Relaxed structures from a DFT study of W substituting for Al at the coincidence interface of Al3Sc(111) with two sheets of graphene

They can include metastable forms and reference structures, such as a clean host or a free molecule. Learned potentials proposed many of the starting structures, and made any amorphous part.

A periodic cell (Al80Sc27W), relaxed in r2SCAN+rVV10:
108
Lattice="12.2402 0 0 0 12.2402 0 0 0 12.2402" pbc="T T T"
Al 6.121 2.04 0.004
Al 2.046 6.112 0.013
Al 6.121 6.125 -0.001
Al 10.196 6.114 0.011
Sc 0 8.16 0.004
Sc 4.075 8.161 0.003
Sc 8.167 8.16 0.001
Al 2.046 10.207 0.013
Al 6.121 10.196 0
Al 10.196 10.207 0.011
Al 1.995 2.04 0.086
Al 10.246 2.041 0.086
Al 6.12 0.003 2.041
Al 1.993 0.089 2.042
Al 10.248 0.09 2.041
W 0.001 2.04 2.04
Al 4.091 2.041 2.042
Al 8.152 2.04 2.039
Al 1.993 3.99 2.04
Al 10.249 3.991 2.039
Al 6.122 4.077 2.041
Al 0.001 6.123 2.04
Al 4.076 6.112 2.041
Al 8.166 6.112 2.041
Al 2.041 8.161 2.041
Al 6.121 8.16 2.041
Al 10.201 8.159 2.04
Al 0.001 10.197 2.041
Al 4.076 10.208 2.041
Al 8.166 10.208 2.041
Al 1.996 2.04 3.995
Al 10.247 2.041 3.995
Al 6.122 2.04 4.077
Sc 0.001 4.099 4.101
Sc 4.093 4.083 4.083
Sc 8.152 4.083 4.083
Al 2.046 6.114 4.07
Al 6.121 6.125 4.081
Al 10.197 6.113 4.069
Sc 0.002 8.16 4.077
Sc 4.075 8.16 4.081
Sc 8.167 8.16 4.078
Al 2.046 10.207 4.07
Al 6.121 10.196 4.082
Al 10.196 10.209 4.068
Sc 0.001 12.223 4.1
Sc 4.092 12.237 4.083
Sc 8.151 12.238 4.084
Al 2.046 0.014 6.113
Al 6.121 -0.001 6.127
Al 10.197 0.012 6.114
Al 0.001 2.04 6.127
Al 4.078 2.04 6.114
Al 8.165 2.04 6.113
Al 2.046 4.066 6.114
Al 6.121 4.08 6.126
Al 10.197 4.068 6.114
Al 0.002 6.123 6.124
Al 4.081 6.12 6.122
Al 8.16 6.121 6.123
Al 2.039 8.16 6.119
Al 6.122 8.161 6.121
Al 10.203 8.161 6.12
Al 0.002 10.198 6.124
Al 4.081 10.2 6.122
Al 8.159 10.2 6.122
Sc 0.002 0.003 8.161
Sc 4.075 0.002 8.161
Sc 8.166 0.002 8.16
Al 2.042 2.04 8.16
Al 6.121 2.04 8.161
Al 10.2 2.04 8.161
Sc 0 4.077 8.16
Sc 4.076 4.079 8.162
Sc 8.167 4.079 8.16
Al 2.04 6.119 8.16
Al 6.122 6.119 8.162
Al 10.201 6.12 8.162
Sc 0.001 8.16 8.161
Sc 4.08 8.16 8.159
Sc 8.162 8.161 8.162
Al 2.041 10.201 8.16
Al 6.121 10.202 8.16
Al 10.202 10.202 8.161
Al 2.045 0.012 10.207
Al 6.121 0 10.195
Al 10.196 0.014 10.207
Al 0.001 2.04 10.195
Al 4.077 2.041 10.208
Al 8.164 2.04 10.207
Al 2.045 4.069 10.207
Al 6.121 4.081 10.195
Al 10.197 4.067 10.208
Al 0 6.122 10.197
Al 4.083 6.121 10.2
Al 8.161 6.121 10.199
Al 2.039 8.16 10.202
Al 6.12 8.16 10.201
Al 10.203 8.16 10.202
Al 0 10.198 10.197
Al 4.082 10.2 10.199
Al 8.161 10.2 10.2
Sc 0.001 4.098 12.221
Sc 4.091 4.083 12.238
Sc 8.15 4.083 12.238
Sc 0.001 12.222 12.221
Sc 4.09 12.238 12.238
Sc 8.149 12.238 12.238

A periodic cell (Al53C64Sc18W), relaxed in r2SCAN+rVV10 with the first 44 atoms held:
136
Lattice="8.6554 4.9972 0 -8.6554 4.9972 0 0 0 22.6063" pbc="T T T"
C -0.731 1.244 16.466
C 2.155 1.244 16.472
C -2.894 2.493 16.453
C -0.009 2.493 16.47
C 1.433 2.492 16.475
C 4.319 2.493 16.47
C -5.058 3.741 16.466
C -2.172 3.741 16.467
C -0.73 3.742 16.472
C 2.155 3.742 16.477
C 3.598 3.743 16.466
C 6.482 3.743 16.467
C -7.221 4.992 16.475
C -4.337 4.991 16.477
C -2.893 4.991 16.479
C -0.01 4.992 16.477
C 1.433 4.992 16.479
C 4.319 4.992 16.453
C 5.761 4.992 16.453
C 8.646 4.992 16.477
C -5.058 6.242 16.475
C -2.172 6.242 16.477
C -0.73 6.241 16.475
C 2.155 6.242 16.467
C 3.598 6.241 16.453
C 6.482 6.241 16.453
C -2.894 7.49 16.472
C -0.008 7.489 16.477
C 1.434 7.49 16.472
C 4.319 7.49 16.453
C -0.73 8.739 16.479
C 2.155 8.739 16.47
Al -2.2 2.061 20.087
Al 0.738 2.064 20.078
Al -6.503 4.604 20.078
Al -0.728 4.604 20.079
Al 5.04 4.607 20.087
Al -5.081 7.057 20.078
Al -2.149 7.057 20.079
Al 0.686 7.061 20.079
Al 3.625 7.058 20.087
Sc -3.615 4.575 20.22
Sc 2.155 4.575 20.22
Sc 7.925 4.575 20.22
Al -0.743 1.256 2.314
Sc 2.143 1.257 2.308
Al -5.06 3.747 2.329
Al -2.179 3.747 2.326
Al 0.714 3.757 2.304
Al 3.589 3.753 2.307
Al 6.482 3.752 2.309
Al -3.62 6.246 2.311
Sc 5.037 6.243 2.306
Sc -0.726 6.254 2.309
Al 2.161 6.254 2.313
Al 0.703 8.755 2.304
Al 0.686 2.099 4.661
Al 3.587 2.098 4.681
Al -6.512 4.603 4.667
Sc -3.62 4.603 4.688
Al -0.729 4.602 4.665
Sc 2.151 4.59 4.672
Al 5.036 4.596 4.669
Sc 7.919 4.59 4.672
Al -2.171 7.094 4.68
Al 0.73 7.097 4.662
Al -2.237 2.098 4.756
Al 3.655 7.093 4.757
Sc -0.715 2.95 7.019
Sc 5.037 2.95 7.006
Al 3.637 5.501 7.047
Al 6.435 5.499 7.045
Sc 2.133 7.947 7.021
Al 0.684 0.434 7.064
W -3.617 2.94 7.077
Al 2.164 2.988 7.055
Al -5.005 5.379 7.075
Al -2.235 5.377 7.077
Al 0.733 5.432 7.067
Al -0.746 7.986 7.057
Sc 2.145 1.319 9.36
Al -5.016 3.849 9.368
Al -2.216 3.847 9.376
Al 3.535 3.819 9.437
Al 6.537 3.816 9.446
Sc -0.725 6.317 9.36
Sc 5.037 6.302 9.419
Al -0.713 1.243 9.534
Al 0.702 3.822 9.509
Al 2.133 6.24 9.541
Al -3.617 6.292 9.482
Al 0.716 8.818 9.513
C 0.093 0.106 13.124
C -2.069 1.356 13.109
C 0.813 1.356 13.113
C 2.257 1.356 13.103
C -4.236 2.607 13.102
C -1.349 2.606 13.119
C 0.092 2.606 13.122
C 2.979 2.606 13.109
C 4.421 2.606 13.114
C -6.399 3.854 13.119
C -3.513 3.855 13.112
C -2.071 3.855 13.121
C 0.814 3.855 13.127
C 2.256 3.855 13.122
C 5.143 3.854 13.114
C 6.585 3.855 13.122
C -5.676 5.103 13.108
C -4.235 5.104 13.114
C -1.349 5.103 13.128
C 0.093 5.104 13.134
C 2.977 5.103 13.119
C 4.42 5.103 13.105
C 7.306 5.103 13.121
C -3.513 6.353 13.115
C -2.071 6.353 13.124
C 0.814 6.353 13.135
C 2.256 6.353 13.125
C 5.142 6.353 13.096
C -1.349 7.602 13.13
C 0.093 7.602 13.134
C 2.977 7.602 13.116
C 0.814 8.852 13.127
Al 0.731 0.431 22.52
Al -3.617 2.887 22.524
Al 2.153 2.89 22.52
Al -5.082 5.428 22.524
Al -2.151 5.43 22.523
Al 0.692 5.427 22.52
Al 3.621 5.427 22.515
Al 6.459 5.426 22.518
Al -0.732 7.888 22.52
Sc -0.736 2.915 22.587
Sc 5.039 2.915 22.584
Sc 2.159 7.913 22.588

A periodic cell (Al53C64Sc18W), relaxed in r2SCAN+rVV10 with the first 44 atoms held:
136
Lattice="8.6554 4.9972 0 -8.6554 4.9972 0 0 0 22.6063" pbc="T T T"
C -0.731 1.244 16.466
C 2.155 1.244 16.472
C -2.894 2.493 16.453
C -0.009 2.493 16.47
C 1.433 2.492 16.475
C 4.319 2.493 16.47
C -5.058 3.741 16.466
C -2.172 3.741 16.467
C -0.73 3.742 16.472
C 2.155 3.742 16.477
C 3.598 3.743 16.466
C 6.482 3.743 16.467
C -7.221 4.992 16.475
C -4.337 4.991 16.477
C -2.893 4.991 16.479
C -0.01 4.992 16.477
C 1.433 4.992 16.479
C 4.319 4.992 16.453
C 5.761 4.992 16.453
C 8.646 4.992 16.477
C -5.058 6.242 16.475
C -2.172 6.242 16.477
C -0.73 6.241 16.475
C 2.155 6.242 16.467
C 3.598 6.241 16.453
C 6.482 6.241 16.453
C -2.894 7.49 16.472
C -0.008 7.489 16.477
C 1.434 7.49 16.472
C 4.319 7.49 16.453
C -0.73 8.739 16.479
C 2.155 8.739 16.47
Al -2.2 2.061 20.087
Al 0.738 2.064 20.078
Al -6.503 4.604 20.078
Al -0.728 4.604 20.079
Al 5.04 4.607 20.087
Al -5.081 7.057 20.078
Al -2.149 7.057 20.079
Al 0.686 7.061 20.079
Al 3.625 7.058 20.087
Sc -3.615 4.575 20.22
Sc 2.155 4.575 20.22
Sc 7.925 4.575 20.22
Al -0.737 1.256 2.31
Sc 2.143 1.259 2.304
Al 3.588 3.747 2.315
Al -5.069 3.76 2.329
Al -2.183 3.758 2.31
Al 0.708 3.757 2.31
Al 6.483 3.757 2.306
Al 2.152 6.25 2.305
Sc 5.033 6.246 2.309
Al -3.627 6.257 2.329
Sc -0.73 6.259 2.308
Al 0.711 8.759 2.315
Al -2.176 2.084 4.679
Al 0.71 2.09 4.669
Sc -3.61 4.585 4.686
Al -0.726 4.591 4.68
Sc 2.149 4.591 4.672
Al 5.031 4.569 4.66
Sc 7.92 4.592 4.672
Al -2.163 7.087 4.668
Al 0.725 7.103 4.66
Al 3.6 7.079 4.665
Al -6.469 4.636 4.755
Al -5.087 7.034 4.755
Sc -0.72 2.917 7.007
Al 2.192 2.854 7.046
Sc 5.064 2.934 7.019
Al -7.862 5.426 7.044
Sc 2.156 7.896 7.018
Al -3.634 3.006 7.073
W -5.056 5.422 7.083
Al -2.253 5.397 7.073
Al 0.747 5.383 7.053
Al 3.582 5.4 7.062
Al 6.532 5.409 7.053
Al -0.719 7.945 7.061
Al -0.722 1.187 9.443
Al -4.971 3.753 9.369
Al 0.777 3.783 9.449
Sc -6.478 6.241 9.42
Al -3.568 6.18 9.371
Sc -0.689 6.241 9.358
Sc 5.074 6.225 9.358
Al -2.158 3.748 9.48
Al 3.574 3.789 9.527
Al 2.201 6.237 9.506
Al -2.134 8.725 9.509
Al 0.675 8.756 9.536
C 0.065 0.141 13.12
C -2.097 1.391 13.107
C 0.786 1.391 13.107
C 2.23 1.391 13.099
C -4.263 2.642 13.106
C -1.376 2.64 13.111
C 0.065 2.641 13.113
C 2.952 2.642 13.11
C 4.394 2.64 13.12
C -6.426 3.889 13.116
C -3.54 3.89 13.112
C -2.098 3.89 13.113
C 0.788 3.89 13.119
C 2.229 3.89 13.12
C 5.116 3.889 13.12
C 6.558 3.89 13.127
C -5.703 5.138 13.103
C -4.261 5.139 13.112
C -1.376 5.139 13.121
C 0.066 5.139 13.126
C 2.951 5.139 13.12
C 4.393 5.138 13.11
C 7.279 5.138 13.121
C -3.54 6.388 13.12
C -2.098 6.389 13.128
C 0.787 6.388 13.13
C 2.23 6.388 13.123
C 5.115 6.388 13.099
C -1.376 7.637 13.134
C 0.065 7.638 13.135
C 2.951 7.637 13.116
C 0.787 8.886 13.126
Al 0.731 0.434 22.517
Al -3.619 2.887 22.526
Al 2.151 2.886 22.518
Al -5.08 5.427 22.523
Al -2.152 5.432 22.522
Al 0.691 5.429 22.52
Al 3.616 5.429 22.521
Al 6.46 5.427 22.521
Al -0.733 7.887 22.523
Sc -0.734 2.918 22.583
Sc 5.034 2.913 22.59
Sc 2.154 7.92 22.589

A periodic cell (Al53C64Sc18W), relaxed in r2SCAN+rVV10 with the first 44 atoms held:
136
Lattice="8.6554 4.9972 0 -8.6554 4.9972 0 0 0 22.6063" pbc="T T T"
C -0.731 1.244 16.466
C 2.155 1.244 16.472
C -2.894 2.493 16.453
C -0.009 2.493 16.47
C 1.433 2.492 16.475
C 4.319 2.493 16.47
C -5.058 3.741 16.466
C -2.172 3.741 16.467
C -0.73 3.742 16.472
C 2.155 3.742 16.477
C 3.598 3.743 16.466
C 6.482 3.743 16.467
C -7.221 4.992 16.475
C -4.337 4.991 16.477
C -2.893 4.991 16.479
C -0.01 4.992 16.477
C 1.433 4.992 16.479
C 4.319 4.992 16.453
C 5.761 4.992 16.453
C 8.646 4.992 16.477
C -5.058 6.242 16.475
C -2.172 6.242 16.477
C -0.73 6.241 16.475
C 2.155 6.242 16.467
C 3.598 6.241 16.453
C 6.482 6.241 16.453
C -2.894 7.49 16.472
C -0.008 7.489 16.477
C 1.434 7.49 16.472
C 4.319 7.49 16.453
C -0.73 8.739 16.479
C 2.155 8.739 16.47
Al -2.2 2.061 20.087
Al 0.738 2.064 20.078
Al -6.503 4.604 20.078
Al -0.728 4.604 20.079
Al 5.04 4.607 20.087
Al -5.081 7.057 20.078
Al -2.149 7.057 20.079
Al 0.686 7.061 20.079
Al 3.625 7.058 20.087
Sc -3.615 4.575 20.22
Sc 2.155 4.575 20.22
Sc 7.925 4.575 20.22
Sc 2.148 1.246 2.307
Al -0.733 1.25 2.304
Al -5.058 3.755 2.305
Al -2.174 3.76 2.314
Al 0.702 3.758 2.327
Al 3.587 3.756 2.309
Al 6.478 3.755 2.309
Al -3.622 6.25 2.308
Sc -0.742 6.254 2.304
Al 2.143 6.255 2.328
Sc 5.04 6.257 2.307
Al 0.702 8.742 2.313
Al -2.16 2.103 4.659
Al 0.715 2.078 4.664
Al 3.594 2.081 4.678
Al -6.509 4.565 4.658
Sc -3.62 4.589 4.67
Sc 2.16 4.582 4.684
Al 5.044 4.588 4.678
Sc 7.919 4.588 4.67
Al -2.175 7.084 4.668
Al 3.607 7.084 4.666
Al -0.699 4.633 4.753
Al 0.683 7.03 4.753
Sc -0.729 2.896 7.016
Al -2.092 5.422 7.042
Al -0.693 7.847 7.044
Sc -3.605 7.91 7.004
Sc 2.178 7.927 7.017
Al -3.605 2.944 7.059
Al 2.136 3.003 7.072
Al -7.958 5.396 7.061
Al -5.008 5.405 7.052
W 0.714 5.418 7.08
Al 3.517 5.393 7.071
Al 6.517 5.38 7.052
Al 0.795 3.749 9.374
Sc -6.467 6.221 9.356
Al -3.607 6.184 9.45
Sc -0.708 6.236 9.418
Al 2.201 6.176 9.369
Sc 5.081 6.236 9.356
Al -2.108 8.774 9.445
Al -0.685 1.234 9.495
Al -5.02 3.722 9.501
Al 3.61 3.743 9.469
Al -2.208 3.752 9.539
Al 0.692 8.783 9.531
C 0.08 0.085 13.124
C -2.082 1.334 13.111
C 0.801 1.334 13.112
C 2.244 1.334 13.103
C -4.248 2.585 13.111
C -1.362 2.583 13.116
C 0.08 2.584 13.117
C 2.966 2.584 13.11
C 4.408 2.583 13.117
C -6.412 3.832 13.12
C -3.526 3.833 13.119
C -2.084 3.833 13.12
C 0.802 3.832 13.12
C 2.244 3.833 13.119
C 5.13 3.832 13.117
C 6.572 3.833 13.126
C -5.689 5.081 13.112
C -4.247 5.082 13.12
C -1.362 5.082 13.125
C 0.08 5.082 13.124
C 2.965 5.082 13.119
C 4.407 5.081 13.108
C 7.294 5.081 13.123
C -3.526 6.331 13.122
C -2.084 6.331 13.128
C 0.802 6.331 13.126
C 2.244 6.331 13.122
C 5.13 6.331 13.101
C -1.362 7.581 13.131
C 0.08 7.581 13.132
C 2.965 7.58 13.118
C 0.802 8.83 13.126
Al 0.732 0.431 22.519
Al -3.618 2.89 22.523
Al 2.151 2.885 22.524
Al -5.081 5.426 22.519
Al -2.154 5.429 22.516
Al 0.69 5.426 22.522
Al 3.618 5.43 22.522
Al 6.462 5.427 22.52
Al -0.734 7.883 22.517
Sc -0.731 2.921 22.588
Sc 5.036 2.916 22.582
Sc 2.149 7.909 22.589

A periodic cell (Al53C64Sc18W), relaxed in r2SCAN+rVV10 with the first 44 atoms held:
136
Lattice="8.6554 4.9972 0 -8.6554 4.9972 0 0 0 22.6063" pbc="T T T"
C -0.731 1.244 16.466
C 2.155 1.244 16.472
C -2.894 2.493 16.453
C -0.009 2.493 16.47
C 1.433 2.492 16.475
C 4.319 2.493 16.47
C -5.058 3.741 16.466
C -2.172 3.741 16.467
C -0.73 3.742 16.472
C 2.155 3.742 16.477
C 3.598 3.743 16.466
C 6.482 3.743 16.467
C -7.221 4.992 16.475
C -4.337 4.991 16.477
C -2.893 4.991 16.479
C -0.01 4.992 16.477
C 1.433 4.992 16.479
C 4.319 4.992 16.453
C 5.761 4.992 16.453
C 8.646 4.992 16.477
C -5.058 6.242 16.475
C -2.172 6.242 16.477
C -0.73 6.241 16.475
C 2.155 6.242 16.467
C 3.598 6.241 16.453
C 6.482 6.241 16.453
C -2.894 7.49 16.472
C -0.008 7.489 16.477
C 1.434 7.49 16.472
C 4.319 7.49 16.453
C -0.73 8.739 16.479
C 2.155 8.739 16.47
Al -2.2 2.061 20.087
Al 0.738 2.064 20.078
Al -6.503 4.604 20.078
Al -0.728 4.604 20.079
Al 5.04 4.607 20.087
Al -5.081 7.057 20.078
Al -2.149 7.057 20.079
Al 0.686 7.061 20.079
Al 3.625 7.058 20.087
Sc -3.615 4.575 20.22
Sc 2.155 4.575 20.22
Sc 7.925 4.575 20.22
Al -0.738 1.252 2.317
Sc 2.149 1.254 2.307
Al -5.062 3.756 2.31
Al -2.178 3.753 2.315
Al 0.708 3.756 2.317
Al 3.59 3.752 2.314
Al 6.479 3.755 2.317
Al -3.621 6.249 2.309
Sc -0.737 6.251 2.317
Al 2.15 6.251 2.316
Sc 5.033 6.253 2.315
Al 0.706 8.753 2.314
Al -2.191 2.089 4.683
Al 0.703 2.092 4.67
Al 3.587 2.093 4.679
Al -6.511 4.59 4.679
Sc -3.629 4.593 4.672
Al -0.742 4.599 4.684
Sc 2.155 4.594 4.681
Al 5.035 4.581 4.682
Sc 7.917 4.58 4.683
Al -2.176 7.079 4.687
Al 0.712 7.088 4.681
Al 3.598 7.088 4.685
Sc -0.734 2.923 7.012
Sc 5.029 2.912 7.028
Sc 2.157 7.931 7.03
Al 0.684 0.397 7.077
Al -3.577 2.976 7.125
Al 2.163 2.957 7.078
Al -5.05 5.413 7.054
Al -2.199 5.359 7.126
Al 0.746 5.415 7.068
Al 3.6 5.428 7.069
Al 6.501 5.391 7.067
Al -0.74 7.916 7.073
W -2.116 3.72 9.332
Al -4.896 3.782 9.436
Al -3.557 6.104 9.447
Sc -6.486 6.242 9.379
Sc -0.722 6.23 9.428
Sc 5.061 6.259 9.429
Al -0.747 1.294 9.48
Al 0.672 3.747 9.495
Al 3.537 3.759 9.482
Al 2.175 6.222 9.471
Al -2.141 8.746 9.476
Al 0.673 8.8 9.485
C 0.087 0.06 13.112
C -2.075 1.309 13.097
C 0.808 1.31 13.101
C 2.252 1.31 13.094
C -4.241 2.56 13.094
C -1.353 2.559 13.096
C 0.087 2.56 13.108
C 2.974 2.56 13.104
C 4.416 2.559 13.112
C -6.404 3.808 13.107
C -3.519 3.809 13.094
C -2.076 3.808 13.088
C 0.81 3.808 13.115
C 2.251 3.809 13.116
C 5.138 3.807 13.112
C 6.579 3.808 13.118
C -5.681 5.057 13.097
C -4.239 5.058 13.104
C -1.354 5.058 13.104
C 0.088 5.058 13.118
C 2.972 5.057 13.116
C 4.414 5.057 13.103
C 7.301 5.057 13.112
C -3.518 6.307 13.11
C -2.076 6.308 13.116
C 0.81 6.307 13.123
C 2.252 6.307 13.119
C 5.137 6.307 13.089
C -1.355 7.556 13.123
C 0.088 7.557 13.123
C 2.973 7.556 13.108
C 0.809 8.806 13.116
Al 0.729 0.432 22.521
Al -3.619 2.888 22.524
Al 2.15 2.887 22.521
Al -5.082 5.427 22.52
Al -2.153 5.428 22.522
Al 0.687 5.427 22.52
Al 3.616 5.427 22.522
Al 6.458 5.429 22.521
Al -0.733 7.885 22.524
Sc -0.733 2.916 22.592
Sc 5.038 2.917 22.584
Sc 2.152 7.912 22.584

A periodic cell (Al53C64Sc18W), relaxed in r2SCAN+rVV10 with the first 44 atoms held:
136
Lattice="8.6554 4.9972 0 -8.6554 4.9972 0 0 0 22.6063" pbc="T T T"
C -0.731 1.244 16.466
C 2.155 1.244 16.472
C -2.894 2.493 16.453
C -0.009 2.493 16.47
C 1.433 2.492 16.475
C 4.319 2.493 16.47
C -5.058 3.741 16.466
C -2.172 3.741 16.467
C -0.73 3.742 16.472
C 2.155 3.742 16.477
C 3.598 3.743 16.466
C 6.482 3.743 16.467
C -7.221 4.992 16.475
C -4.337 4.991 16.477
C -2.893 4.991 16.479
C -0.01 4.992 16.477
C 1.433 4.992 16.479
C 4.319 4.992 16.453
C 5.761 4.992 16.453
C 8.646 4.992 16.477
C -5.058 6.242 16.475
C -2.172 6.242 16.477
C -0.73 6.241 16.475
C 2.155 6.242 16.467
C 3.598 6.241 16.453
C 6.482 6.241 16.453
C -2.894 7.49 16.472
C -0.008 7.489 16.477
C 1.434 7.49 16.472
C 4.319 7.49 16.453
C -0.73 8.739 16.479
C 2.155 8.739 16.47
Al -2.2 2.061 20.087
Al 0.738 2.064 20.078
Al -6.503 4.604 20.078
Al -0.728 4.604 20.079
Al 5.04 4.607 20.087
Al -5.081 7.057 20.078
Al -2.149 7.057 20.079
Al 0.686 7.061 20.079
Al 3.625 7.058 20.087
Sc -3.615 4.575 20.22
Sc 2.155 4.575 20.22
Sc 7.925 4.575 20.22
Al -0.736 1.256 2.316
Sc 2.147 1.255 2.316
Al -5.064 3.756 2.316
Al -2.185 3.755 2.316
Al 0.711 3.755 2.318
Al 3.588 3.756 2.315
Al 6.479 3.756 2.309
Al -3.62 6.254 2.314
Sc -0.736 6.253 2.307
Al 2.146 6.254 2.314
Sc 5.035 6.252 2.318
Al 0.701 8.753 2.308
Al -2.188 2.084 4.686
Al 0.711 2.084 4.686
Al 3.594 2.099 4.68
Al -6.512 4.595 4.682
Sc -3.632 4.595 4.679
Al -0.739 4.587 4.672
Sc 2.155 4.596 4.681
Al 5.036 4.596 4.685
Sc 7.916 4.584 4.673
Al -2.181 7.085 4.68
Al 0.705 7.086 4.678
Al 3.585 7.095 4.68
Sc -0.741 2.935 7.015
Sc 5.043 2.935 7.032
Sc 2.131 7.933 7.031
Al 0.63 0.446 7.129
Al -3.638 2.974 7.068
Al 2.157 2.973 7.068
Al -5.074 5.435 7.072
Al -2.219 5.426 7.078
Al 0.735 5.426 7.077
Al 3.592 5.431 7.075
Al 6.539 5.444 7.129
Al -0.74 7.952 7.055
W -0.742 1.349 9.343
Sc 2.126 1.294 9.426
Sc -0.74 6.298 9.375
Sc 5.046 6.293 9.428
Al 0.6 8.896 9.449
Al -2.159 3.749 9.489
Al 0.675 3.747 9.484
Al -5.051 3.809 9.469
Al 3.571 3.807 9.474
Al 6.573 3.898 9.453
Al -3.603 6.225 9.499
Al 2.123 6.221 9.492
C 0.056 0.133 13.113
C -2.106 1.384 13.1
C 0.777 1.383 13.104
C 2.22 1.384 13.095
C -4.272 2.634 13.1
C -1.385 2.633 13.112
C 0.056 2.634 13.115
C 2.942 2.634 13.102
C 4.384 2.633 13.109
C -6.436 3.882 13.112
C -3.549 3.882 13.11
C -2.108 3.882 13.115
C 0.778 3.882 13.119
C 2.22 3.883 13.114
C 5.106 3.881 13.107
C 6.548 3.882 13.114
C -5.713 5.13 13.102
C -4.271 5.131 13.111
C -1.386 5.131 13.12
C 0.056 5.131 13.123
C 2.941 5.131 13.112
C 4.383 5.13 13.098
C 7.27 5.13 13.111
C -3.55 6.38 13.114
C -2.108 6.381 13.12
C 0.778 6.38 13.124
C 2.22 6.381 13.117
C 5.105 6.38 13.089
C -1.386 7.63 13.12
C 0.056 7.63 13.122
C 2.941 7.63 13.111
C 0.778 8.879 13.118
Al 0.73 0.432 22.521
Al -3.617 2.887 22.522
Al 2.15 2.887 22.522
Al -5.082 5.426 22.523
Al -2.152 5.427 22.52
Al 0.688 5.426 22.521
Al 3.616 5.428 22.523
Al 6.46 5.427 22.523
Al -0.733 7.886 22.522
Sc -0.732 2.917 22.593
Sc 5.036 2.915 22.584
Sc 2.153 7.913 22.584

A periodic cell (Al53C64Sc18W), relaxed in r2SCAN+rVV10 with the first 44 atoms held:
136
Lattice="8.6554 4.9972 0 -8.6554 4.9972 0 0 0 22.6063" pbc="T T T"
C -0.731 1.244 16.466
C 2.155 1.244 16.472
C -2.894 2.493 16.453
C -0.009 2.493 16.47
C 1.433 2.492 16.475
C 4.319 2.493 16.47
C -5.058 3.741 16.466
C -2.172 3.741 16.467
C -0.73 3.742 16.472
C 2.155 3.742 16.477
C 3.598 3.743 16.466
C 6.482 3.743 16.467
C -7.221 4.992 16.475
C -4.337 4.991 16.477
C -2.893 4.991 16.479
C -0.01 4.992 16.477
C 1.433 4.992 16.479
C 4.319 4.992 16.453
C 5.761 4.992 16.453
C 8.646 4.992 16.477
C -5.058 6.242 16.475
C -2.172 6.242 16.477
C -0.73 6.241 16.475
C 2.155 6.242 16.467
C 3.598 6.241 16.453
C 6.482 6.241 16.453
C -2.894 7.49 16.472
C -0.008 7.489 16.477
C 1.434 7.49 16.472
C 4.319 7.49 16.453
C -0.73 8.739 16.479
C 2.155 8.739 16.47
Al -2.2 2.061 20.087
Al 0.738 2.064 20.078
Al -6.503 4.604 20.078
Al -0.728 4.604 20.079
Al 5.04 4.607 20.087
Al -5.081 7.057 20.078
Al -2.149 7.057 20.079
Al 0.686 7.061 20.079
Al 3.625 7.058 20.087
Sc -3.615 4.575 20.22
Sc 2.155 4.575 20.22
Sc 7.925 4.575 20.22
Al -0.737 1.259 2.271
Sc 2.143 1.262 2.265
Al -5.066 3.767 2.289
Al -2.181 3.768 2.288
Al 0.709 3.763 2.286
Al 3.584 3.763 2.282
Al 6.471 3.759 2.282
Al -3.623 6.255 2.284
Sc -0.731 6.26 2.282
Al 2.15 6.254 2.282
Sc 5.034 6.263 2.285
Al 0.699 8.763 2.27
Al -2.181 2.1 4.631
Al 0.712 2.107 4.627
Al 3.575 2.094 4.596
Al -6.506 4.611 4.628
Al -0.739 4.615 4.647
Al 5.033 4.606 4.625
Sc 7.922 4.606 4.617
Al -2.173 7.097 4.621
Al 0.692 7.1 4.638
Al 3.589 7.097 4.637
Sc -3.619 4.595 4.66
Sc 2.145 4.61 4.657
Sc 4.958 2.893 6.914
Sc -0.742 2.951 6.941
Sc 2.117 7.937 6.937
Al 0.705 0.45 6.977
Al -3.633 2.911 7.033
Al 2.124 2.962 7.031
Al -5.082 5.392 7.004
Al 6.487 5.403 7.023
Al -0.801 7.975 7.05
Al -2.234 5.43 7.08
Al 3.554 5.428 7.054
Al 0.68 5.455 7.067
W 6.267 3.786 9.111
Al -0.691 1.297 9.27
Sc -6.438 6.274 9.339
Al 0.63 8.841 9.283
Al -5.075 3.725 9.423
Al -2.187 3.787 9.407
Al 0.753 3.812 9.446
Al 3.584 3.836 9.413
Sc 5.093 6.246 9.417
Al 2.122 6.269 9.43
Sc -0.857 6.376 9.443
Al 7.458 4.513 11.084
C 0.749 1.146 13.195
C -1.422 2.395 13.205
C 0.023 2.392 13.197
C 2.907 2.392 13.172
C -3.585 3.64 13.179
C -2.145 3.639 13.19
C 0.744 3.638 13.186
C 2.185 3.638 13.181
C 5.064 3.634 13.234
C -5.746 4.887 13.167
C -4.307 4.887 13.171
C -1.419 4.887 13.197
C 0.019 4.886 13.198
C 2.908 4.888 13.185
C 4.345 4.885 13.204
C 7.231 4.89 13.246
C -6.469 6.137 13.167
C -3.586 6.137 13.188
C -2.145 6.133 13.211
C 0.744 6.135 13.205
C 2.186 6.137 13.189
C 5.067 6.14 13.198
C 6.505 6.151 13.227
C -4.307 7.384 13.197
C 0.024 7.379 13.241
C 2.906 7.385 13.184
C 4.348 7.388 13.179
C 0.752 8.628 13.229
C 2.188 8.632 13.19
C 0.035 9.884 13.225
C -1.422 7.377 13.256
C -2.154 8.621 13.273
Al 0.73 0.437 22.5
Al -3.618 2.896 22.511
Al 2.154 2.893 22.506
Al -5.081 5.434 22.503
Al -2.153 5.436 22.505
Al 0.69 5.433 22.506
Al 3.619 5.433 22.505
Al 6.458 5.433 22.505
Al -0.734 7.891 22.507
Sc -0.732 2.925 22.563
Sc 5.037 2.921 22.567
Sc 2.152 7.92 22.562
